First-principles data

formula & space group & system & method & result \\
\hline
WFePd$_6$ intermetallic & P4/mmm & neutral V$_{\mathrm{Pd}}$ center (next to 4 Fe and 8 Pd), 32-atom simulation cell & DFT (PBEsol) & density of states within about 0.4 eV of the Fermi energy 0.933 states/eV per atom; spin polarization near the Fermi level -47.33 %; net μ$_{spin}$ per cell 16.17 μ_B; highest spin moment of any atom 3.348 μ_B \\
Y$_2$RuNi$_3$Si$_4$ (yttrium ruthenium nickel silicide) & P$\bar{4}$m2 & - & DFT (PBEsol) & density of states within about 0.4 eV of the Fermi energy 0.403 states/eV per atom \\
TiAl$_2$ intermetallic & I4$_1$/amd & - & optPBE-vdW & density of states within about 0.4 eV of the Fermi energy 0.460 states/eV per atom \\
Au2In2BiSb & P-4m2 & Sn substituting for In (site 1 of 2), 25% Sn & hybrid DFT (HSE06) & density of states within about 0.4 eV of the Fermi energy 0.348 states/eV per atom \\